LDA run on Sc3Zr in P-6m2, (11-20) surface, 6.5 Å film finished: work function Φ = 3.20 eV
r²SCAN run on Zr₅In₃(110) slab in Fmmm, No. 69, 12.7 Å slab finished: work function Φ = 4.14 eV
HSE12s run on YZn₂Ga₂(100) slab in P4/nmm, No. 129, 8.1 Å slab finished: work function Φ = 4.16 eV
PBEsol run on Ni₂AgCuAl₆(112̄0) slab in P3m1, No. 156, 4.1 Å slab finished: work function Φ = 4.64 eV
HSE06 run on Sr2Pd, (001) film, about 10 Å thick, with La for the outermost Sr (remark: doubtful: this k-mesh is coarse for a metal) finished: work function Φ = 2.55 eV
OFR2 run on TiRhCoZn in F-43m, (110) surface, 4.2 Å film finished: work function Φ = 4.47 eV
r2SCAN+SOC run on TaPt₄(100) slab in I4/m, No. 87, 12.5 Å slab finished: work function Φ = 5.10 eV
PBEsol run on Ti₂Al, (010)-oriented slab, approximately 9 Å thick, with Ga on the outermost Al sites finished: work function Φ = 4.40 eV
r²SCAN run on La₃Pt₂NiSn₃, (101̄0)-oriented slab, ~13 Å thick, indexed on the ordered crystal's axes, outermost La replaced by Lu finished: work function Φ = 3.67 eV
r²SCAN run on MnAu8Cu2, (110) film, about 8 Å thick (on the ordered crystal's own axes), with Hg for the outermost Au finished: work function Φ = 4.66 eV
LDA run on TaMoS3Se in Cm, sheet, 1 layer (remark: doubtful) finished: work function Φ = 5.88 eV
r²SCAN run on IrNi5 in P-62m, (10-10) surface, 3.8 Å film (remark: doubtful) finished: work function Φ = 4.32 eV
HISS run on TiNb₅Mo₆(001) slab in Immm, No. 71, 20.3 Å slab finished: work function Φ = 4.75 eV
vdW-DF-cx run on Mg₃ZnAl₃Ge₂(101̄0) slab in P6̄2m, No. 189, 5.8 Å slab finished: work function Φ = 4.26 eV
PBEsol run on Ti₅In₄(110) slab in I4/mmm, No. 139, 14.3 Å slab finished: work function Φ = 4.50 eV
HSE06 run on Fe₃Al(100) slab in I4/mmm, No. 139, 8.0 Å slab (remark: doubtful: the run may have ended in a false, metastable or unconverged electronic or spin state) finished: work function Φ = 4.71 eV